| Compound | Symmetry | Functional | Result |
|---|---|---|---|
| Ag1 Cu3 Ga4 Sr2 | #115 | DFT-r2SCAN | plasma energy 5.47 eV; Fermi velocity v_F (rms) 6.96 ×10⁵ m/s; product of resistivity and mean free path 11.9 ×10⁻¹⁶ Ω m²; minimum unscreened plasma frequency 4.18 eV; maximum Drude plasma frequency 6.02 eV; ρλ along the most favorable axis 9.55 ×10⁻¹⁶ Ω m² |
| RbAg5F8 | C2/m | DFT-r2SCAN | plasma energy 0.61 eV; Fermi velocity v_F (rms) 0.73 ×10⁵ m/s; product of resistivity and mean free path 117 ×10⁻¹⁶ Ω m²; minimum unscreened plasma frequency 0.10 eV; maximum Drude plasma frequency 1.01 eV; ρλ along the most favorable axis 43.7 ×10⁻¹⁶ Ω m² |
| Cu1 Ni6 Sb1 | #187 | DFT-r2SCAN | plasma energy 2.34 eV; Fermi velocity v_F (rms) 1.78 ×10⁵ m/s; product of resistivity and mean free path 18.2 ×10⁻¹⁶ Ω m²; minimum unscreened plasma frequency 2.02 eV; maximum Drude plasma frequency 2.87 eV; ρλ along the most favorable axis 12.0 ×10⁻¹⁶ Ω m² |
| Ag1 Ba1 Ca1 Pd1 | #160 | DFT-r2SCAN | plasma energy 3.42 eV; Fermi velocity v_F (rms) 5.53 ×10⁵ m/s; product of resistivity and mean free path 23.9 ×10⁻¹⁶ Ω m²; minimum unscreened plasma frequency 3.20 eV; maximum Drude plasma frequency 3.52 eV; ρλ along the most favorable axis 23.0 ×10⁻¹⁶ Ω m² |
| Fe1 Ni2 Rh1 | #119 | DFT-r2SCAN | plasma energy 5.15 eV; Fermi velocity v_F (rms) 3.96 ×10⁵ m/s; product of resistivity and mean free path 9.34 ×10⁻¹⁶ Ω m²; minimum unscreened plasma frequency 5.09 eV; maximum Drude plasma frequency 5.26 eV; ρλ along the most favorable axis 8.51 ×10⁻¹⁶ Ω m² |
| Al1 Pd1 Zn2 | #123 | DFT-r2SCAN | plasma energy 8.06 eV; Fermi velocity v_F (rms) 12.8 ×10⁵ m/s; product of resistivity and mean free path 9.84 ×10⁻¹⁶ Ω m²; minimum unscreened plasma frequency 7.82 eV; maximum Drude plasma frequency 8.18 eV; ρλ along the most favorable axis 9.69 ×10⁻¹⁶ Ω m² |
| FeCo4 | R-3m | DFT-r2SCAN | plasma energy 7.32 eV; Fermi velocity v_F (rms) 5.67 ×10⁵ m/s; product of resistivity and mean free path 7.39 ×10⁻¹⁶ Ω m²; minimum unscreened plasma frequency 7.25 eV; maximum Drude plasma frequency 7.44 eV; ρλ along the most favorable axis 6.93 ×10⁻¹⁶ Ω m² |
| C1 Ir1 Pt1 Y2 | #123 | DFT-r2SCAN | plasma energy 5.48 eV; Fermi velocity v_F (rms) 7.62 ×10⁵ m/s; product of resistivity and mean free path 12.7 ×10⁻¹⁶ Ω m²; minimum unscreened plasma frequency 4.34 eV; maximum Drude plasma frequency 7.24 eV; ρλ along the most favorable axis 7.58 ×10⁻¹⁶ Ω m² |
| Ge1 Se3 Te2 Y6 | #12 | r²SCAN+rVV10 | plasma energy 3.45 eV; Fermi velocity v_F (rms) 5.54 ×10⁵ m/s; product of resistivity and mean free path 23.8 ×10⁻¹⁶ Ω m²; minimum unscreened plasma frequency 3.30 eV; maximum Drude plasma frequency 3.70 eV; ρλ along the most favorable axis 21.5 ×10⁻¹⁶ Ω m² |
| Ca3ZnGa2 | Cmmm | DFT-r2SCAN | plasma energy 5.99 eV; Fermi velocity v_F (rms) 8.30 ×10⁵ m/s; product of resistivity and mean free path 11.8 ×10⁻¹⁶ Ω m²; minimum unscreened plasma frequency 5.89 eV; maximum Drude plasma frequency 6.06 eV; ρλ along the most favorable axis 11.5 ×10⁻¹⁶ Ω m² |
| Y2CoSi3 | P6/mmm | DFT-r2SCAN | plasma energy 3.19 eV; Fermi velocity v_F (rms) 3.93 ×10⁵ m/s; product of resistivity and mean free path 20.2 ×10⁻¹⁶ Ω m²; minimum unscreened plasma frequency 3.01 eV; maximum Drude plasma frequency 3.52 eV; ρλ along the most favorable axis 15.7 ×10⁻¹⁶ Ω m² |
| Ni1 Pt1 Ru2 | #51 | DFT-r2SCAN | plasma energy 5.41 eV; Fermi velocity v_F (rms) 3.98 ×10⁵ m/s; product of resistivity and mean free path 7.24 ×10⁻¹⁶ Ω m²; minimum unscreened plasma frequency 3.58 eV; maximum Drude plasma frequency 6.24 eV; ρλ along the most favorable axis 5.45 ×10⁻¹⁶ Ω m² |
| Sr2PtZn3 | Fmmm | DFT-r2SCAN | plasma energy 4.68 eV; Fermi velocity v_F (rms) 6.77 ×10⁵ m/s; product of resistivity and mean free path 16.9 ×10⁻¹⁶ Ω m²; minimum unscreened plasma frequency 3.28 eV; maximum Drude plasma frequency 5.25 eV; ρλ along the most favorable axis 13.8 ×10⁻¹⁶ Ω m² |
| In5 Pa1 Rh1 | #123 | DFT-r2SCAN | plasma energy 3.28 eV; Fermi velocity v_F (rms) 4.15 ×10⁵ m/s; product of resistivity and mean free path 21.2 ×10⁻¹⁶ Ω m²; minimum unscreened plasma frequency 2.12 eV; maximum Drude plasma frequency 3.73 eV; ρλ along the most favorable axis 17.0 ×10⁻¹⁶ Ω m² |
| Pd1 S5 Ta2 | #63 | r²SCAN+rVV10 | plasma energy 0.27 eV; Fermi velocity v_F (rms) 1.40 ×10⁵ m/s; minimum unscreened plasma frequency 0.11 eV; maximum Drude plasma frequency 0.42 eV; ρλ along the most favorable axis 467 ×10⁻¹⁶ Ω m² |
| In3 N3 Nb2 Sc4 | #15 | DFT-r2SCAN | plasma energy 2.65 eV; Fermi velocity v_F (rms) 4.29 ×10⁵ m/s; product of resistivity and mean free path 32.4 ×10⁻¹⁶ Ω m²; minimum unscreened plasma frequency 1.08 eV; maximum Drude plasma frequency 3.25 eV; ρλ along the most favorable axis 22.2 ×10⁻¹⁶ Ω m² |
| Cr1 O8 S2 | #12 | r²SCAN+U+rVV10 | plasma energy 0.95 eV; Fermi velocity v_F (rms) 1.55 ×10⁵ m/s; product of resistivity and mean free path 96.3 ×10⁻¹⁶ Ω m²; minimum unscreened plasma frequency 0.26 eV; maximum Drude plasma frequency 1.60 eV; ρλ along the most favorable axis 36.6 ×10⁻¹⁶ Ω m² |
| Ba2 In1 Ir1 O6 | #225 | DFT-r2SCAN | plasma energy 1.09 eV; Fermi velocity v_F (rms) 1.40 ×10⁵ m/s; product of resistivity and mean free path 68.8 ×10⁻¹⁶ Ω m²; spin polarization of the current -100 % |
| Sc2Zn2Ga | C2/m | DFT-r2SCAN | plasma energy 3.00 eV; Fermi velocity v_F (rms) 2.90 ×10⁵ m/s; product of resistivity and mean free path 17.2 ×10⁻¹⁶ Ω m²; minimum unscreened plasma frequency 2.82 eV; maximum Drude plasma frequency 3.18 eV; ρλ along the most favorable axis 16.1 ×10⁻¹⁶ Ω m² |
| H1 Pu3 Sn1 | #221 | DFT-r2SCAN | plasma energy 1.84 eV; Fermi velocity v_F (rms) 0.96 ×10⁵ m/s; product of resistivity and mean free path 27.5 ×10⁻¹⁶ Ω m²; spin polarization of the current -63 % |
| Ag1 In2 La2 | #12 | DFT-r2SCAN | plasma energy 2.35 eV; Fermi velocity v_F (rms) 2.82 ×10⁵ m/s; product of resistivity and mean free path 27.3 ×10⁻¹⁶ Ω m²; minimum unscreened plasma frequency 1.89 eV; maximum Drude plasma frequency 2.81 eV; ρλ along the most favorable axis 20.3 ×10⁻¹⁶ Ω m² |
| Al1 Mn4 Ta1 | #216 | DFT-r2SCAN | plasma energy 2.59 eV; Fermi velocity v_F (rms) 2.11 ×10⁵ m/s; product of resistivity and mean free path 16.6 ×10⁻¹⁶ Ω m² |
| Ti4AgBi | Cmmm | DFT-r2SCAN | plasma energy 2.66 eV; Fermi velocity v_F (rms) 3.03 ×10⁵ m/s; product of resistivity and mean free path 23.6 ×10⁻¹⁶ Ω m²; minimum unscreened plasma frequency 1.13 eV; maximum Drude plasma frequency 3.18 eV; ρλ along the most favorable axis 16.1 ×10⁻¹⁶ Ω m² |
| eta6-Cu5Sn4 | - | DFT-r2SCAN | plasma energy 5.41 eV; Fermi velocity v_F (rms) 7.88 ×10⁵ m/s; product of resistivity and mean free path 14.2 ×10⁻¹⁶ Ω m²; minimum unscreened plasma frequency 5.09 eV; maximum Drude plasma frequency 5.70 eV; ρλ along the most favorable axis 13.2 ×10⁻¹⁶ Ω m² |